Computed values

trigonal KPtGa₂ intermetallic [P-3m1, No. 164] was studied in r²SCAN+rVV10, where its average volume per atom equals 26.6 Å3/atom.
Within r2SCAN meta-GGA, the (010) face of orthorhombic strontium nitride (Sr₅N₃) [Cmcm, No. 63] is found to have a ΔE_ads of undissociated CH₄ at the r²SCAN level of -0.10 eV.
a tetragonal Na₃SbS₄(001) slab [P-42₁c, No. 114] was studied in r2SCAN meta-GGA, where its γ_surf equals 0.28 J m⁻².
Sc5Ti4N7 [C2/m] was studied in DFT-LDA, where its net spin moment equals 0.00 Bohr magnetons per atom.
Within r2SCAN meta-GGA, a fluorite-type MgF₂(311) slab is found to have a VBM depth below vacuum of 9.08 eV.
Within r2SCAN meta-GGA, tetragonal FePt₈ intermetallic [I4/mmm, No. 139] is found to have a shear modulus of 87 GPa and an E of 236 GPa.
Within r2SCAN meta-GGA, a tetragonal BaLaScIrSiO₃(001) slab [P4/nmm, No. 129] is found to have a γ_surf of 0.59 J m⁻².
rhombohedral manganese vanadium sulfide (Mn₃VS₄) [R-3m, No. 166] was studied in r²SCAN+rVV10, where its E_form equals -1.13 eV atom⁻¹.
trigonal nickel chromium oxide (Ni₈Cr₂O₁₁) [P-3, No. 147] was studied in r²SCAN+U, where its shear modulus equals 109 GPa and its E equals 278 GPa.
Within r2SCAN meta-GGA, hexagonal Ag₃MgAlSiO₆ [P-6c2, No. 188] is found to have an E_form of -2.02 eV atom⁻¹.
Within r2SCAN meta-GGA, a hexagonal Rb₃Nd₃SeS₅(11-22) slab [P6₃, No. 173] is found to have a γ_surf of 0.52 J m⁻².
tetragonal NaZnSbSe₄ [I-4, No. 82] was studied in r²SCAN+rVV10, where its shear modulus equals 9 GPa and its E equals 24 GPa.